## CdHg3Zn2S6 in P3m1
SevenNet-l3i5 (machine-learned potential) results
formation energy: -0.42 eV per atom

## Cs2CdAsH in P21/m
optB88-vdW results
remark: doubtful: it includes the strain energy of another functional's geometry
formation energy: -0.51 eV per atom

## Mg2CdHg2Te5 in C222
r²SCAN results
hole mass (harmonic mean over directions): 0.229 m_e
energy of mixing from Mg2Cd3Te5 and Mg2Hg3Te5 in the I-4m2 structure: 1.784 meV/atom

## Pd2Bi in P-62m
PET-MAD-S 1.6 (machine-learned potential) results
elastic constant C44: 11.43 GPa
Poisson's ratio (Hill average): 0.436
longitudinal speed of sound in a polycrystal: 3.247 km/s
transverse speed of sound in a polycrystal: 1.090 km/s
elastic Debye temperature: 138.8 K